{"formula": "TmHg₅", "sg": "Cmmm", "xc": "r2SCAN", "superconducting gap variation over the Fermi surface (r2SCAN) [%]": 34, "r2SCAN superconducting coherence length in the clean limit [nm]": 235, "London magnetic penetration depth of the defect-free crystal from r2SCAN [nm]": 46, "electron–phonon coupling constant times mean square phonon energy [meV²]": 30.6, "r2SCAN logarithmically averaged phonon energy ħω_log [meV]": 3.8}
{"formula": "Sc₃Ti₅N₈", "sg": "R3̄m", "xc": "r2SCAN", "superconducting gap variation over the Fermi surface (r2SCAN) [%]": 61, "r2SCAN superconducting coherence length in the clean limit [nm]": 134, "London magnetic penetration depth of the defect-free crystal from r2SCAN [nm]": 47, "electron–phonon coupling constant times mean square phonon energy in r2SCAN [meV²]": 1037, "r2SCAN logarithmically averaged phonon energy ħω_log [meV]": 34.1}
{"formula": "ScTi₂N₃", "sg": "Immm", "xc": "r2SCAN", "superconducting gap variation over the Fermi surface (r2SCAN) [%]": 54, "r2SCAN superconducting coherence length in the clean limit [nm]": 133, "London magnetic penetration depth of the defect-free crystal from r2SCAN [nm]": 40, "electron–phonon coupling constant times mean square phonon energy in r2SCAN [meV²]": 1068, "r2SCAN logarithmically averaged phonon energy ħω_log [meV]": 36.2, "thermodynamic critical magnetic field at 0 K [mT]": 48}
{"formula": "ScHf₂N₃", "sg": "P3̄m1", "xc": "r2SCAN", "superconducting gap variation over the Fermi surface (r2SCAN) [%]": 55, "r2SCAN superconducting coherence length in the clean limit [nm]": 201, "London magnetic penetration depth of the defect-free crystal from r2SCAN [nm]": 35, "electron–phonon coupling constant times mean square phonon energy in r2SCAN [meV²]": 1008, "logarithmic average phonon frequency ω_log [meV]": 29.8}
{"formula": "NdB", "sg": "Cmcm", "xc": "r2SCAN", "superconducting gap variation over the Fermi surface (r2SCAN) [%]": 97, "r2SCAN superconducting coherence length in the clean limit [nm]": 441, "London magnetic penetration depth of the defect-free crystal from r2SCAN [nm]": 49, "electron–phonon coupling constant times mean square phonon energy in r2SCAN [meV²]": 452, "r2SCAN logarithmically averaged phonon energy ħω_log [meV]": 15.5}
{"formula": "NbGe2", "sg": "P6222", "xc": "r2SCAN", "superconducting gap variation over the Fermi surface (r2SCAN) [%]": 22, "r2SCAN superconducting coherence length in the clean limit [nm]": 49, "London magnetic penetration depth of the defect-free crystal from r2SCAN [nm]": 74, "electron–phonon coupling constant times mean square phonon energy in r2SCAN [meV²]": 324, "logarithmic average phonon frequency ω_log [meV]": 20.0}
{"formula": "rock-salt tantalum monocarbide", "sg": "Fm3̄m", "xc": "r2SCAN", "superconducting gap variation over the Fermi surface (r2SCAN) [%]": 26, "r2SCAN superconducting coherence length in the clean limit [nm]": 58, "London magnetic penetration depth of the defect-free crystal from r2SCAN [nm]": 33, "electron–phonon coupling constant times mean square phonon energy in r2SCAN [meV²]": 1237, "r2SCAN logarithmically averaged phonon energy ħω_log [meV]": 19.7}
{"formula": "Tb₃ReB₇", "sg": "Cmcm", "xc": "r2SCAN", "superconducting gap variation over the Fermi surface (r2SCAN) [%]": 70, "r2SCAN superconducting coherence length in the clean limit [nm]": 69, "London magnetic penetration depth of the defect-free crystal from r2SCAN [nm]": 137, "electron–phonon coupling constant times mean square phonon energy in r2SCAN [meV²]": 924, "r2SCAN logarithmically averaged phonon energy ħω_log [meV]": 28.4}
{"formula": "PrIr₃B₂", "sg": "P6/mmm", "xc": "r2SCAN", "superconducting gap variation over the Fermi surface (r2SCAN) [%]": 139, "r2SCAN superconducting coherence length in the clean limit [nm]": 92, "London magnetic penetration depth of the defect-free crystal from r2SCAN [nm]": 62, "electron–phonon coupling constant times mean square phonon energy in r2SCAN [meV²]": 300, "r2SCAN logarithmically averaged phonon energy ħω_log [meV]": 10.7}
{"formula": "V₃N₂", "sg": "R3̄c", "xc": "r2SCAN", "superconducting gap variation over the Fermi surface (r2SCAN) [%]": 26, "r2SCAN superconducting coherence length in the clean limit [nm]": 19, "London magnetic penetration depth of the defect-free crystal from r2SCAN [nm]": 76, "electron–phonon coupling constant times mean square phonon energy in r2SCAN [meV²]": 1164, "r2SCAN logarithmically averaged phonon energy ħω_log [meV]": 32.0, "depairing current density Jd of the defect-free crystal [MA/cm²]": 93.38}
{"formula": "Ni₃Sn₇", "sg": "Im3̄m", "xc": "r2SCAN", "superconducting gap variation over the Fermi surface (r2SCAN) [%]": 23, "r2SCAN superconducting coherence length in the clean limit [nm]": 91, "London magnetic penetration depth of the defect-free crystal from r2SCAN [nm]": 66, "electron–phonon coupling constant times mean square phonon energy in r2SCAN [meV²]": 93, "logarithmic average phonon frequency ω_log [meV]": 8.0}
{"formula": "Pr₂Ni₂In", "sg": "P4/mbm", "xc": "r2SCAN", "superconducting gap variation over the Fermi surface (r2SCAN) [%]": 36, "r2SCAN superconducting coherence length in the clean limit [nm]": 377, "London magnetic penetration depth of the defect-free crystal from r2SCAN [nm]": 67, "electron–phonon coupling constant times mean square phonon energy in r2SCAN [meV²]": 73, "r2SCAN logarithmically averaged phonon energy ħω_log [meV]": 10.3}
{"formula": "Ca3Tl4", "sg": "R-3", "xc": "r2SCAN", "superconducting gap variation over the Fermi surface (r2SCAN) [%]": 23, "r2SCAN superconducting coherence length in the clean limit [nm]": 422, "London magnetic penetration depth of the defect-free crystal from r2SCAN [nm]": 62, "electron–phonon coupling constant times mean square phonon energy [meV²]": 45.2, "r2SCAN logarithmically averaged phonon energy ħω_log [meV]": 5.3}
{"formula": "ordered Hf₀.₇₅Ti₀.₂₅N", "sg": "R3̄m", "xc": "r2SCAN", "superconducting gap variation over the Fermi surface (r2SCAN) [%]": 40, "r2SCAN superconducting coherence length in the clean limit [nm]": 49, "London magnetic penetration depth of the defect-free crystal from r2SCAN [nm]": 38, "electron–phonon coupling constant times mean square phonon energy in r2SCAN [meV²]": 1106, "r2SCAN logarithmically averaged phonon energy ħω_log [meV]": 24.9}
{"formula": "ZrTa2C3", "sg": "Immm", "xc": "r2SCAN", "superconducting gap variation over the Fermi surface (r2SCAN) [%]": 29, "r2SCAN superconducting coherence length in the clean limit [nm]": 106, "London magnetic penetration depth of the defect-free crystal from r2SCAN [nm]": 38, "electron–phonon coupling constant times mean square phonon energy in r2SCAN [meV²]": 1211, "r2SCAN logarithmically averaged phonon energy ħω_log [meV]": 24.5}
{"formula": "Zr₅N₆", "sg": "C2/m", "xc": "r2SCAN", "superconducting gap variation over the Fermi surface (r2SCAN) [%]": 23, "r2SCAN superconducting coherence length in the clean limit [nm]": 39, "London magnetic penetration depth of the defect-free crystal from r2SCAN [nm]": 58, "electron–phonon coupling constant times mean square phonon energy in r2SCAN [meV²]": 1294, "r2SCAN logarithmically averaged phonon energy ħω_log [meV]": 31.5, "depairing current density Jd of the defect-free crystal [MA/cm²]": 77}
{"formula": "LaMoGe₃", "sg": "P6₃/mmc", "xc": "r2SCAN", "superconducting gap variation over the Fermi surface (r2SCAN) [%]": 119, "r2SCAN superconducting coherence length in the clean limit [nm]": 51, "London magnetic penetration depth of the defect-free crystal from r2SCAN [nm]": 106, "electron–phonon coupling constant times mean square phonon energy in r2SCAN [meV²]": 123, "r2SCAN logarithmically averaged phonon energy ħω_log [meV]": 4.8}
{"formula": "PmHg₂Te", "sg": "Cmcm", "xc": "r2SCAN", "superconducting gap variation over the Fermi surface (r2SCAN) [%]": 34, "r2SCAN superconducting coherence length in the clean limit [nm]": 217, "London magnetic penetration depth of the defect-free crystal from r2SCAN [nm]": 66, "electron–phonon coupling constant times mean square phonon energy in r2SCAN [meV²]": 42, "r2SCAN logarithmically averaged phonon energy ħω_log [meV]": 5.4}
{"formula": "Hf₄PdAg", "sg": "P4/mmm", "xc": "r2SCAN", "superconducting gap variation over the Fermi surface (r2SCAN) [%]": 152, "r2SCAN superconducting coherence length in the clean limit [nm]": 326, "London magnetic penetration depth of the defect-free crystal from r2SCAN [nm]": 67, "electron–phonon coupling constant times mean square phonon energy in r2SCAN [meV²]": 73, "r2SCAN logarithmically averaged phonon energy ħω_log [meV]": 9.6}
{"formula": "LiSc₂O₃", "sg": "Cmmm", "xc": "r2SCAN", "superconducting gap variation over the Fermi surface (r2SCAN) [%]": 177, "r2SCAN superconducting coherence length in the clean limit [nm]": 296, "London magnetic penetration depth of the defect-free crystal from r2SCAN [nm]": 52, "electron–phonon coupling constant times mean square phonon energy in r2SCAN [meV²]": 803, "logarithmic average phonon frequency ω_log [meV]": 37.5}
{"formula": "Zr4TiN5", "sg": "I4/m", "xc": "r2SCAN", "superconducting gap variation over the Fermi surface (r2SCAN) [%]": 43, "r2SCAN superconducting coherence length in the clean limit [nm]": 35, "London magnetic penetration depth of the defect-free crystal from r2SCAN [nm]": 37, "electron–phonon coupling constant times mean square phonon energy in r2SCAN [meV²]": 1161, "logarithmic average phonon frequency ω_log [meV]": 24.2}
{"formula": "WAs2", "sg": "C2/m", "xc": "r2SCAN", "superconducting gap variation over the Fermi surface (r2SCAN) [%]": 69, "r2SCAN superconducting coherence length in the clean limit [nm]": 220, "London magnetic penetration depth of the defect-free crystal from r2SCAN [nm]": 80, "electron–phonon coupling constant times mean square phonon energy in r2SCAN [meV²]": 165, "logarithmic average phonon frequency ω_log [meV]": 14.6}
{"formula": "MgPd2Sb", "sg": "Fm-3m", "xc": "r2SCAN", "superconducting gap variation over the Fermi surface (r2SCAN) [%]": 73, "r2SCAN superconducting coherence length in the clean limit [nm]": 242, "London magnetic penetration depth of the defect-free crystal from r2SCAN [nm]": 45, "electron–phonon coupling constant times mean square phonon energy in r2SCAN [meV²]": 68, "r2SCAN logarithmically averaged phonon energy ħω_log [meV]": 6.4, "thermodynamic critical magnetic field at 0 K [mT]": 23}
{"formula": "rock-salt vanadium monocarbide", "sg": "Fm3̄m", "xc": "r2SCAN", "superconducting gap variation over the Fermi surface (r2SCAN) [%]": 60, "r2SCAN superconducting coherence length in the clean limit [nm]": 18, "London magnetic penetration depth of the defect-free crystal from r2SCAN [nm]": 44, "electron–phonon coupling constant times mean square phonon energy in r2SCAN [meV²]": 1402, "r2SCAN logarithmically averaged phonon energy ħω_log [meV]": 28.1}